Computed values

According to r2SCAN meta-GGA, a neutral vacant O site (Va_O) in BaYCuFeO₅ (#99) (O-rich) has a ΔEf of 2.78 eV. According to derived from HSE06, and from the study of doping limits (r2SCAN+rVV10, against HSE06's band edges), wurtzite-derived Mg₂PN₃ has an energy difference between the n-type and p-type doping limits of 3.92 eV. According to HSE06 hybrid DFT, Ba₂₄CrW₇O₄₈ (#225) has an E_form of -2.56 eV/atom. According to DD-r2SCANH with spin-orbit coupling, cubic perovskite SrTiO₃ has a calculated bandgap of 3.73 eV. As measured, SrTiO3 (Pm-3m) has a band gap of 3.2 eV (cubic perovskite).